Calculated properties

Task: estimate the LAK on r2SCAN geometries result for an O atom (bonded to 3 In and 1 Ga at 2.10 to 2.20 Å) in amorphous In-Ga oxide (In:Ga = 3:1) (defect-free, quenched sample 4) (remark: such values missed their lab check; a learned potential made the glass).
Answer: electric quadrupole coupling constant C_Q of the O-17 nucleus 2.15 MHz

Q: What does HSE06 on r2SCAN geometries give for an O atom (bonded to 2 Ga and 1 Zn; to 1 Ga and 2 Zn without the defect; 1.85 Å from the defect) at an O vacancy (charge 0; the missing O was bonded to 2 Ga and 1 Zn; nearest metals Ga at 1.4 Å, Zn at 1.8 Å, Ga at 2.1 Å, Ga at 3.3 Å and Zn at 3.3 Å) in a-GaZnO (Ga:Zn = 1:1) (remark: such values missed their lab check; a learned potential made the glass)?
A: The electric quadrupole coupling constant C_Q of the O-17 nucleus is 4.17 MHz.

Task: estimate the r2SCAN result for an O atom (bonded to 1 Ga and 2 Zn at 1.82 to 1.95 Å) in amorphous oxide with a metal composition of In:Ga:Zn = 2:1:2 (non-defective cell, melt-quench realization 2) (remark: such values missed their lab check; a learned potential made the glass).
Answer: electric quadrupole coupling constant C_Q of the O-17 nucleus 4.89 MHz and electric field gradient asymmetry parameter 0.53

Q: What does r2SCAN give for an O atom (bonded to 2 Ga and 1 Zn; 2.40 Å from the defect) at an O vacancy holding one H (charge -1; as H on metal; the missing O was bonded to 1 In and 2 Ga; nearest metals Ga at 2.0 Å, In at 2.1 Å, Ga at 2.2 Å, Ga at 2.6 Å and Ga at 3.4 Å) in amorphous In-Ga-Zn oxide (In:Ga:Zn = 2:3:1) (remark: such values missed their lab check; a learned potential made the glass; it may ionize in a larger cell; metals trap two of the electrons, and in HSE06 such forms are almost never as stable as charge +1)?
A: The electric quadrupole coupling constant C_Q of the O-17 nucleus is 5.02 MHz and the electric field gradient asymmetry parameter is 0.80.

Q: What does r2SCAN give for an O atom (bonded to 1 In, 1 Ga and 1 Zn; 2.45 Å from the defect) at interstitial H (charge -1; as H on metal; nearest metals Ga at 1.6 Å, In at 2.3 Å, Zn at 2.7 Å, Ga at 3.0 Å and Ga at 3.0 Å) in amorphous InGaZnO4 of low density (4.75 g/cm³) (remark: such values missed their lab check; a learned potential made the glass; usually not the lowest form at this charge; includes a lasting rearrangement of the glass)?
A: The electric quadrupole coupling constant C_Q of the O-17 nucleus is 6.23 MHz and the electric field gradient asymmetry parameter is 0.21.

Q: What does LAK on r2SCAN geometries give for an O atom (bonded to 1 In and 3 Zn at 1.94 to 2.13 Å) in amorphous oxide with a metal composition of In:Ga:Zn = 1:1:4 (non-defective cell, melt-quench realization 2) (remark: such values missed their lab check; a learned potential made the glass)?
A: The electric quadrupole coupling constant C_Q of the O-17 nucleus is -2.48 MHz.

Task: estimate the LAK on r2SCAN geometries result for an O atom (bonded to 2 In and 2 Zn; 3.22 Å from the defect) at an O vacancy (charge 0; the missing O was bonded to 1 In and 3 Zn; nearest metals Zn at 1.5 Å, Zn at 1.7 Å, Zn at 1.7 Å, Zn at 2.7 Å and In at 3.0 Å) in amorphous In-Zn oxide (In:Zn = 1:1) (remark: such values missed their lab check; a learned potential made the glass; it may ionize in a larger cell; includes a lasting rearrangement of the glass).
Answer: electric quadrupole coupling constant C_Q of the O-17 nucleus 2.22 MHz

Q: What does r2SCAN give for an O atom (bonded to 3 In and 1 Zn; to 3 In without the defect; 3.38 Å from the defect) at interstitial H (charge -1; as a hydroxyl; nearest metals In at 2.6 Å, Ga at 2.7 Å, In at 2.8 Å, In at 2.9 Å and In at 2.9 Å) in amorphous In-Ga-Zn oxide (In:Ga:Zn = 2:2:1) (remark: such values missed their lab check; a learned potential made the glass; the structure isn't a minimum in HSE06; metals trap two of the electrons, and in HSE06 such forms are almost never as stable as charge +1; includes a lasting rearrangement of the glass)?
A: The electric quadrupole coupling constant C_Q of the O-17 nucleus is -2.51 MHz and the electric field gradient asymmetry parameter is 0.66.

Task: estimate the HSE06 on r2SCAN geometries result for an O atom (bonded to 2 Ga and 2 Zn; to 2 Ga and 1 Zn without the defect; 3.04 Å from the defect) at an O vacancy (charge 0; the missing O was bonded to 1 In and 2 Ga; nearest metals Ga at 1.5 Å, Ga at 1.6 Å, In at 2.7 Å, Zn at 3.3 Å and In at 3.5 Å) in amorphous oxide with a metal composition of In:Ga:Zn = 1:3:2 (remark: such values missed their lab check; a learned potential made the glass).
Answer: electric quadrupole coupling constant C_Q of the O-17 nucleus 3.70 MHz

Task: estimate the r2SCAN with semicore states result for an O atom (bonded to 1 In and 2 Ga at 1.85 to 2.06 Å) in amorphous oxide with a metal composition of In:Ga:Zn = 3:1:2 (non-defective cell, melt-quench realization 3) (remark: such values missed their lab check; a learned potential made the glass).
Answer: electric quadrupole coupling constant C_Q of the O-17 nucleus 4.64 MHz

Q: What does r2SCAN with semicore states give for an O atom (bonded to 3 In at 2.09 to 2.13 Å) in amorphous oxide with a metal composition of In:Ga:Zn = 5:1:6 (non-defective cell, melt-quench realization 3) (remark: such values missed their lab check; a learned potential made the glass)?
A: The electric quadrupole coupling constant C_Q of the O-17 nucleus is 2.83 MHz.

Task: estimate the HSE06 on r2SCAN geometries result for an O atom (bonded to 1 In and 3 Zn at 1.96 to 2.15 Å) in a-InZnO (In:Zn = 1:2) (non-defective cell, melt-quench realization 1) (remark: such values missed their lab check; a learned potential made the glass).
Answer: electric quadrupole coupling constant C_Q of the O-17 nucleus -1.49 MHz

Q: What does LAK on r2SCAN geometries give for an O atom (bonded to 3 In; 3.87 Å from the defect) at interstitial H (charge +1; as a hydroxyl; nearest metals Ga at 2.3 Å, Zn at 2.4 Å, Ga at 2.7 Å, Zn at 2.9 Å and Ga at 3.6 Å) in amorphous oxide with a metal composition of In:Ga:Zn = 1:1:2 (remark: such values missed their lab check; a learned potential made the glass)?
A: The electric quadrupole coupling constant C_Q of the O-17 nucleus is 4.76 MHz.

Q: What does r2SCAN with semicore states give for an O atom (bonded to 3 In and 1 Zn at 1.98 to 2.22 Å) in amorphous In-Ga-Zn oxide (In:Ga:Zn = 5:1:3) (defect-free, quenched sample 3) (remark: such values missed their lab check; a learned potential made the glass)?
A: The electric quadrupole coupling constant C_Q of the O-17 nucleus is 1.72 MHz.

Task: estimate the r2SCAN result for an O atom (bonded to 2 In and 2 Ga; 3.77 Å from the defect) at interstitial H (charge +1; as a hydroxyl; nearest metals Ga at 2.4 Å, Ga at 2.4 Å, Ga at 2.7 Å, Ga at 2.8 Å and Ga at 3.0 Å) in amorphous In-Ga oxide (In:Ga = 1:2) (remark: such values missed their lab check; a learned potential made the glass; includes a lasting rearrangement of the glass; the sign means little, as η is near 1).
Answer: electric quadrupole coupling constant C_Q of the O-17 nucleus -1.92 MHz and electric field gradient asymmetry parameter 0.94

Task: estimate the r2SCAN result for an O atom (bonded to 1 In, 1 Ga and 1 Zn; 3.63 Å from the defect) at an O vacancy holding one H (charge -1; as H on metal; the missing O was bonded to 2 In and 1 Zn; nearest metals In at 2.0 Å, Zn at 2.3 Å, In at 2.5 Å, Ga at 2.8 Å and Ga at 3.4 Å) in amorphous In-Ga-Zn oxide (In:Ga:Zn = 3:2:1) (remark: such values missed their lab check; a learned potential made the glass; it may ionize in a larger cell; metals trap two of the electrons, and in HSE06 such forms are almost never as stable as charge +1; the sign means little, as η is near 1).
Answer: electric quadrupole coupling constant C_Q of the O-17 nucleus 3.48 MHz and electric field gradient asymmetry parameter 0.92

Task: estimate the LAK on r2SCAN geometries result for an O atom (bonded to 1 In and 2 Ga; 3.01 Å from the defect) at interstitial H (charge +1; as a hydroxyl; nearest metals Ga at 2.4 Å, Zn at 2.7 Å, Zn at 2.8 Å, Zn at 2.9 Å and Ga at 3.0 Å) in amorphous oxide with a metal composition of In:Ga:Zn = 3:1:1 (remark: such values missed their lab check; a learned potential made the glass).
Answer: electric quadrupole coupling constant C_Q of the O-17 nucleus 5.39 MHz

Q: What does LAK on r2SCAN geometries give for an O atom (bonded to 3 In and 1 Zn; 3.20 Å from the defect) at interstitial H (charge -1; as a hydroxyl; nearest metals In at 2.4 Å, In at 2.4 Å, In at 2.5 Å, In at 2.9 Å and Ga at 3.0 Å) in amorphous oxide with a metal composition of In:Ga:Zn = 4:1:1 (remark: such values missed their lab check; a learned potential made the glass; metals trap two of the electrons, and in HSE06 such forms are almost never as stable as charge +1; includes a lasting rearrangement of the glass)?
A: The electric quadrupole coupling constant C_Q of the O-17 nucleus is 2.05 MHz.

Q: What does r2SCAN give for an O atom (bonded to 2 Ga and 1 Zn at 1.88 to 2.06 Å) in amorphous oxide with a metal composition of In:Ga:Zn = 4:2:3 (non-defective cell, melt-quench realization 6) (remark: such values missed their lab check; a learned potential made the glass)?
A: The electric quadrupole coupling constant C_Q of the O-17 nucleus is 3.34 MHz and the electric field gradient asymmetry parameter is 0.07.

Q: What does LAK on r2SCAN geometries give for an O atom (bonded to 2 Ga and 1 Zn; 3.08 Å from the defect) at an O vacancy holding one H (charge -1; as H on metal; the missing O was bonded to 1 In, 2 Ga and 1 Zn; nearest metals Ga at 1.7 Å, Ga at 1.7 Å, Zn at 1.9 Å, In at 2.6 Å and Ga at 3.2 Å) in amorphous oxide with a metal composition of In:Ga:Zn = 1:3:6 (remark: such values missed their lab check; a learned potential made the glass; metals trap two of the electrons, and in HSE06 such forms are almost never as stable as charge +1)?
A: The electric quadrupole coupling constant C_Q of the O-17 nucleus is 3.82 MHz.

Q: What does r2SCAN give for an O atom (bonded to 3 In and 1 Zn; 3.06 Å from the defect) at interstitial H (charge -1; as a hydroxyl; nearest metals In at 2.5 Å, In at 2.7 Å, Zn at 2.8 Å, Zn at 2.8 Å and In at 2.9 Å) in amorphous oxide with a metal composition of In:Ga:Zn = 2:1:1 (remark: such values missed their lab check; a learned potential made the glass; the structure isn't a minimum in HSE06; metals trap two of the electrons, and in HSE06 such forms are almost never as stable as charge +1; includes a lasting rearrangement of the glass; the sign means little, as η is near 1)?
A: The electric quadrupole coupling constant C_Q of the O-17 nucleus is 2.96 MHz and the electric field gradient asymmetry parameter is 0.99.

Task: estimate the LAK on r2SCAN geometries result for an O atom (bonded to 3 Ga; 2.50 Å from the defect) at interstitial H (charge -1; as a hydroxyl; nearest metals Ga at 2.3 Å, Ga at 2.5 Å, Ga at 2.6 Å, Zn at 3.1 Å and Zn at 3.1 Å) in a-GaZnO (Ga:Zn = 1:2) (remark: such values missed their lab check; a learned potential made the glass; metals trap two of the electrons, and in HSE06 such forms are almost never as stable as charge +1).
Answer: electric quadrupole coupling constant C_Q of the O-17 nucleus 5.25 MHz

Task: estimate the HSE06 on r2SCAN geometries result for an O atom (bonded to 3 In and 1 Zn at 1.95 to 2.55 Å) in a-InZnO (In:Zn = 2:1) (non-defective cell, melt-quench realization 2) (remark: such values missed their lab check; a learned potential made the glass).
Answer: electric quadrupole coupling constant C_Q of the O-17 nucleus 2.63 MHz

Task: estimate the LAK on r2SCAN geometries result for an O atom (bonded to 1 In and 3 Zn; 3.50 Å from the defect) at an O vacancy (charge 0; the missing O was bonded to 1 In and 3 Zn; nearest metals Zn at 1.6 Å, Zn at 1.7 Å, In at 2.2 Å, Zn at 2.6 Å and Zn at 3.1 Å) in a-InZnO (In:Zn = 1:5) (remark: such values missed their lab check; a learned potential made the glass; the sign means little, as η is near 1).
Answer: electric quadrupole coupling constant C_Q of the O-17 nucleus -3.85 MHz

Q: What does r2SCAN with semicore states give for an O atom (bonded to 1 In and 2 Ga at 1.83 to 2.16 Å) in amorphous oxide with a metal composition of In:Ga:Zn = 1:2:1 (non-defective cell, melt-quench realization 3) (remark: such values missed their lab check; a learned potential made the glass)?
A: The electric quadrupole coupling constant C_Q of the O-17 nucleus is 5.32 MHz.

Task: estimate the r2SCAN result for an O atom (bonded to 3 Ga; 2.90 Å from the defect) at an O vacancy holding one H (charge +1; as H on metal; the missing O was bonded to 3 Ga; nearest metals Ga at 1.7 Å, Ga at 1.9 Å, Ga at 2.1 Å, Ga at 3.3 Å and Ga at 3.4 Å) in amorphous Ga₂O₃ (a-Ga₂O₃) (remark: such values missed their lab check; a learned potential made the glass).
Answer: electric quadrupole coupling constant C_Q of the O-17 nucleus 5.90 MHz and electric field gradient asymmetry parameter 0.58

Q: What does HSE06 on r2SCAN geometries give for an O atom (of a hydroxyl; neighbours Ga at 1.86 Å (which has 4 O), Zn at 1.93 Å (4 O); H at 0.994 Å; 0.99 Å from the defect) at interstitial H (charge -1; as a hydroxyl; nearest metals Ga at 2.4 Å, Zn at 2.6 Å, In at 2.8 Å, In at 2.9 Å and Ga at 3.2 Å) in amorphous oxide with a metal composition of In:Ga:Zn = 1:4:1 (remark: such values missed their lab check; a learned potential made the glass; metals trap two of the electrons, and in HSE06 such forms are almost never as stable as charge +1)?
A: The electric quadrupole coupling constant C_Q of the O-17 nucleus is 6.56 MHz and the electric field gradient asymmetry parameter is 0.39.

Task: estimate the LAK on r2SCAN geometries result for an O atom (bonded to 3 In at 2.06 to 2.10 Å) in amorphous oxide with a metal composition of In:Ga:Zn = 10:1:1 (non-defective cell, melt-quench realization 1) (remark: such values missed their lab check; a learned potential made the glass).
Answer: electric quadrupole coupling constant C_Q of the O-17 nucleus 5.16 MHz

Q: What does LAK on r2SCAN geometries give for an O atom (bonded to 4 In; 3.14 Å from the defect) at interstitial H (charge +1; as a hydroxyl; nearest metals In at 2.5 Å, In at 2.5 Å, In at 2.6 Å, In at 2.7 Å and In at 2.8 Å) in amorphous In₂O₃ (a-In₂O₃) (remark: such values missed their lab check; a learned potential made the glass)?
A: The electric quadrupole coupling constant C_Q of the O-17 nucleus is 1.77 MHz.